Relaxed structures from a DFT study of the aqueous equilibrium [Mn(H2O)6]³⁺ + C2H6O7P2²⁻ ⇌ [Mn(C2H6O7P2)(H2O)4]⁺ + 2 H2O; ligand, in any protonation state: 1-hydroxyethane-1,1-diphosphonate

They can include metastable forms and fragments. Learned potentials proposed many of the starting structures.

A dissolved species (2 C, 14 H, 1 Mn, 11 O and 2 P atoms, charge +1, quintet), relaxed in B3LYP-D4 in a continuum of water:
30
pbc="F F F"
Mn -1.118 0.471 1.196
O -1.186 0.774 -0.64
P -0.379 0.436 -1.925
O -0.335 1.534 -2.914
O -1.012 -0.873 -2.568
C 1.283 -0.11 -1.319
C 2.16 -0.606 -2.47
O 1.856 1.035 -0.679
P 0.962 -1.45 -0.084
O 0.289 -0.768 1.13
O 2.36 -1.895 0.525
O 0.188 -2.545 -0.736
H 2.279 0.193 -3.217
H 3.153 -0.879 -2.083
H 1.72 -1.486 -2.957
O -1.139 0.281 3.195
O -2.681 1.713 1.397
O 0.342 2.156 1.356
O -2.577 -1.229 1.075
H -0.828 -1.683 -2.028
H 2.793 0.864 -0.485
H 2.867 -2.526 -0.016
H -1.227 1.097 3.72
H -0.379 -0.206 3.563
H -2.817 2.319 0.647
H -2.748 2.25 2.207
H 1.025 1.9 0.693
H 0.805 2.205 2.207
H -3.427 -1.003 0.664
H -2.227 -1.967 0.548

A dissolved species (2 C, 14 H, 1 Mn, 11 O and 2 P atoms, charge +1, quintet), relaxed in B3LYP-D4 in a continuum of water:
30
pbc="F F F"
Mn 1.759 -0.039 0.743
O 0.059 -0.991 1.039
P -1.375 -0.78 0.62
O -2.182 -2.12 0.599
O -2.219 0.088 1.61
C -1.398 0.077 -1.009
C -2.819 0.273 -1.533
O -0.585 -0.651 -1.928
P -0.553 1.694 -0.655
O -0.637 2.566 -1.978
O 0.911 1.365 -0.38
O -1.334 2.356 0.43
H -3.289 -0.706 -1.707
H -3.434 0.836 -0.819
H -2.782 0.825 -2.483
O 1.276 1.085 2.591
O 2.658 -1.53 1.9
O 3.387 0.712 0.588
O 1.943 -1.318 -1.053
H -1.729 -2.9 0.228
H -2.055 1.061 1.445
H -1.107 -1.362 -2.337
H -0.022 2.314 -2.69
H 0.59 0.674 3.142
H 2.029 1.24 3.183
H 2.213 -2.395 1.883
H 3.594 -1.703 1.7
H 3.364 1.528 0.06
H 1.094 -1.175 -1.532
H 2.643 -1.022 -1.657

A dissolved species (2 C, 14 H, 1 Mn, 11 O and 2 P atoms, charge +1, quintet), relaxed in B3LYP-D4 in a continuum of water:
30
pbc="F F F"
Mn -1.12 0.413 1.074
O -1.135 0.721 -0.764
P -0.283 0.398 -2.023
O -0.199 1.509 -2.995
O -0.9 -0.898 -2.709
C 1.356 -0.169 -1.374
C 2.266 -0.648 -2.506
O 1.917 0.959 -0.693
P 0.987 -1.53 -0.177
O 0.248 -0.866 1.013
O 2.364 -2.067 0.402
O 0.262 -2.626 -0.873
H 1.842 -1.524 -3.015
H 2.404 0.159 -3.24
H 3.248 -0.925 -2.093
O -1.186 0.106 3.056
O -2.57 1.805 1.311
O 0.357 2.065 1.296
O -2.745 -1.09 0.876
H -0.737 -1.722 -2.185
H 2.857 0.793 -0.507
H 2.829 -1.469 1.015
H -1.357 0.879 3.624
H -0.412 -0.354 3.427
H -2.251 2.716 1.446
H -3.23 1.635 2.007
H 0.786 2.114 2.165
H 1.063 1.804 0.658
H -3.307 -1.239 1.653
H -3.355 -0.948 0.133

A dissolved species (2 C, 14 H, 1 Mn, 11 O and 2 P atoms, charge +1, quintet), relaxed in B3LYP-D4 in a continuum of water:
30
pbc="F F F"
Mn 0.683 -1.442 0.514
O -1.059 -0.944 0.022
P -1.545 0.213 -0.886
O -1.323 0.042 -2.346
O -3.09 0.4 -0.587
C -0.65 1.717 -0.312
C -1.219 2.983 -0.951
O -0.755 1.755 1.117
P 1.129 1.464 -0.769
O 1.508 0.075 -0.18
O 1.136 1.331 -2.356
O 2.02 2.563 -0.335
H -2.27 3.109 -0.653
H -0.645 3.858 -0.608
H -1.162 2.936 -2.046
O 0.864 -2.559 -1.425
O 0.461 -0.353 2.454
O -0.073 -3.112 1.339
O 2.496 -2.135 1.025
H -3.351 0.389 0.351
H -0.507 2.64 1.433
H 0.38 0.782 -2.682
H 1.771 -2.637 -1.763
H 0.364 -2.124 -2.136
H -0.001 0.47 2.171
H -0.13 -0.781 3.094
H -1.046 -3.14 1.379
H 0.249 -3.354 2.226
H 3.191 -1.455 1.088
H 2.573 -2.691 1.822

A dissolved species (2 C, 16 H, 1 Mn, 12 O and 2 P atoms, charge +1, quintet), relaxed in B3LYP-D4 in a continuum of water:
33
pbc="F F F"
Mn -0.055 1.295 1.388
O 0.656 -1.151 -3.87
P 1.032 -0.879 -2.451
O 2.399 -1.239 -1.933
O 0.843 0.721 -2.169
C -0.204 -1.708 -1.319
C -0.408 -3.164 -1.75
O -1.455 -1.009 -1.317
P 0.43 -1.659 0.41
O 0.795 -0.171 0.704
O -0.505 -2.224 1.424
O 1.803 -2.426 0.339
H -0.882 -3.182 -2.743
H 0.548 -3.702 -1.813
H -1.063 -3.685 -1.036
O -1.023 0.102 2.68
O -1.792 1.254 0.06
O 0.981 2.33 0.015
O -0.907 2.91 2.159
O 1.534 1.624 2.881
H -1.728 0.471 -0.547
H 0.631 3.206 -0.225
H 1.258 1.816 3.792
H -0.995 -0.851 2.377
H -1.548 3.394 1.606
H 1.025 1.788 -0.82
H -1.891 -1.122 -2.179
H 2.302 -2.103 -0.476
H 0.16 1.123 -2.734
H -1.863 2.032 -0.515
H 2.193 2.303 2.657
H -1.955 0.333 2.843
H -0.316 3.573 2.561

A dissolved species (2 C, 16 H, 1 Mn, 12 O and 2 P atoms, charge +1, quintet), relaxed in B3LYP-D4 in a continuum of water:
33
pbc="F F F"
Mn -0.418 -1.767 -0.63
O -0.883 1.663 -1.665
P -1.072 2.478 -0.348
O -2.408 2.465 0.285
O -0.69 3.959 -0.787
C 0.241 1.953 0.853
C 0.532 3.069 1.86
O 1.432 1.574 0.149
P -0.308 0.424 1.747
O -0.945 -0.515 0.709
O -1.155 0.704 2.926
O 1.086 -0.248 2.198
H -0.391 3.41 2.347
H 1.228 2.71 2.632
H 0.992 3.922 1.34
O 0.621 -2.754 0.788
O -2.1 -3.154 -0.181
O 0.122 -3.164 -2.031
O 1.467 -0.765 -1.264
O -1.402 -0.817 -1.854
H 0.086 4.052 -1.369
H 1.933 2.362 -0.119
H 1.846 0.037 1.654
H 0.981 -2.151 1.473
H 1.362 -3.303 0.475
H -2.681 -3.371 -0.927
H -1.863 -4.005 0.223
H 1.037 -3.129 -2.361
H -0.061 -4.095 -1.813
H 1.52 0.138 -0.866
H 2.268 -1.223 -0.967
H -1.254 -1.119 -2.766
H -1.121 0.66 -1.711

A dissolved species (2 C, 14 H, 1 Mn, 11 O and 2 P atoms, charge +1, quintet), relaxed in B3LYP-D4 in a continuum of water:
30
pbc="F F F"
Mn 0.703 -1.414 0.561
O -1.004 -0.951 -0.065
P -1.457 0.204 -0.993
O -1.156 0.037 -2.441
O -3.02 0.365 -0.776
C -0.622 1.726 -0.352
C -1.156 2.989 -1.028
O -0.748 1.799 1.072
P 1.184 1.5 -0.689
O 1.548 0.13 -0.053
O 1.27 1.348 -2.269
O 2.033 2.62 -0.228
H -1.074 2.92 -2.121
H -2.216 3.126 -0.764
H -0.588 3.864 -0.681
O 1.073 -2.503 -1.365
O 0.296 -0.351 2.484
O -0.069 -3.112 1.306
O 2.485 -2.061 1.222
H -3.329 0.334 0.148
H -1.633 2.128 1.304
H 0.536 0.793 -2.636
H 2.011 -2.597 -1.597
H 0.666 -2.047 -2.121
H -0.344 -0.794 3.063
H -0.148 0.474 2.175
H -1.038 -3.184 1.231
H 0.155 -3.331 2.229
H 3.139 -1.358 1.387
H 2.506 -2.652 1.996

A dissolved species with 12 outer waters (2 C, 38 H, 1 Mn, 23 O and 2 P atoms, charge +1, quintet), relaxed in B3LYP-D4 in a continuum of water:
66
pbc="F F F"
Mn -0.498 -0.065 0.36
O -0.444 0.373 -1.498
P 0.367 -0.116 -2.727
O 0.366 0.88 -3.832
O -0.246 -1.493 -3.24
C 2.062 -0.539 -2.099
C 2.98 -0.978 -3.243
O 2.595 0.578 -1.395
P 1.819 -1.885 -0.865
O 0.873 -1.315 0.214
O 3.183 -2.153 -0.157
O 1.253 -3.079 -1.579
H 2.562 -1.836 -3.786
H 3.111 -0.146 -3.95
H 3.965 -1.258 -2.842
O -0.667 -0.591 2.277
O -1.78 1.373 0.731
O 1.126 1.516 0.664
O -2.126 -1.558 -0.035
H 0.085 -2.276 -2.726
H 2.804 1.343 -2.006
H 3.16 -2.034 0.887
H -0.39 0.06 2.982
H -0.222 -1.473 2.474
H -1.558 2.238 0.296
H -2.771 1.204 0.721
H 1.65 1.339 1.484
H 1.73 1.259 -0.079
H -2.683 -1.639 0.771
H -2.753 -1.232 -0.737
O -3.402 -1.317 2.409
H -2.505 -1.061 2.706
H -3.728 -1.975 3.041
O 3.007 -1.923 2.351
H 2.865 -0.971 2.574
H 2.133 -2.35 2.509
O -2.66 1.805 -2.508
H -1.844 1.476 -2.079
H -2.951 2.544 -1.954
O -4.336 0.74 0.892
H -4.209 0.022 1.557
H -4.947 1.379 1.29
O 0.418 -2.975 2.597
H 0.049 -3.423 1.788
H 0.132 -3.506 3.355
O 0.474 3.515 -2.97
H 0.102 3.528 -2.061
H 0.302 2.604 -3.3
O 3.092 2.762 -2.827
H 3.64 3.376 -2.316
H 2.187 3.169 -2.85
O 2.507 0.754 2.89
H 1.772 0.873 3.534
H 3.242 1.291 3.223
O -0.69 -3.988 0.295
H 0.016 -3.869 -0.376
H -1.28 -3.225 0.118
O -0.495 3.483 -0.309
H -0.541 4.348 0.126
H 0.248 3.001 0.124
O -4.018 -0.459 -1.632
H -3.588 0.319 -2.058
H -4.391 -0.073 -0.812
O 0.124 1.031 4.236
H -0.042 0.667 5.121
H -0.24 1.931 4.252

A dissolved species with 12 outer waters (2 C, 38 H, 1 Mn, 23 O and 2 P atoms, charge +1, quintet), relaxed in B3LYP-D4 in a continuum of water:
66
pbc="F F F"
Mn 0.756 0.263 0.573
O -0.959 -0.589 0.953
P -2.407 -0.35 0.578
O -3.196 -1.67 0.479
O -3.176 0.509 1.651
C -2.475 0.613 -0.992
C -3.916 0.936 -1.395
O -1.781 -0.095 -2.01
P -1.52 2.155 -0.606
O -1.571 3.073 -1.875
O -0.062 1.718 -0.412
O -2.191 2.785 0.576
H -4.487 0.008 -1.545
H -4.421 1.538 -0.629
H -3.906 1.499 -2.339
O 0.507 1.359 2.456
O 1.602 -1.36 1.511
O 2.438 0.934 0.208
O 0.663 -1.005 -1.35
H -2.655 -2.57 0.423
H -2.94 1.474 1.536
H -2.36 -0.8 -2.424
H -0.742 3.032 -2.488
H 0.052 0.948 3.238
H 1.319 1.809 2.763
H 1.382 -2.194 1.013
H 2.599 -1.296 1.559
H 2.413 1.721 -0.392
H -0.171 -0.685 -1.774
H 1.436 -0.789 -1.92
O -2.97 -4.475 -2.199
H -2.583 -4.354 -1.302
H -2.332 -5.027 -2.677
O 4.19 -0.755 1.442
H 4.732 -1.3 0.852
H 3.841 -0.027 0.88
O 2.486 3.156 -1.44
H 3.377 3.358 -1.763
H 2.305 3.816 -0.719
O -3.237 -1.953 -3.21
H -3.024 -1.986 -4.154
H -3.112 -2.879 -2.879
O -1.947 -3.834 0.305
H -2.078 -4.402 1.081
H -0.962 -3.691 0.217
O 0.528 3.028 -3.327
H 1.276 3.073 -2.676
H 0.628 2.174 -3.775
O -0.843 0.172 4.456
H -0.521 -0.754 4.316
H -0.546 0.413 5.347
O 3.142 -0.31 -2.259
H 3.139 0.057 -1.349
H 3.745 -1.068 -2.223
O 1.949 4.676 0.733
H 2.427 5.514 0.826
H 2.357 4.069 1.395
O 0.657 -3.327 -0.051
H 1.199 -4.044 -0.415
H 0.646 -2.604 -0.732
O 0.137 -2.272 3.761
H 0.725 -1.959 3.04
H 0.728 -2.686 4.407
O 2.937 2.644 2.333
H 2.981 1.981 1.605
H 3.791 2.605 2.79
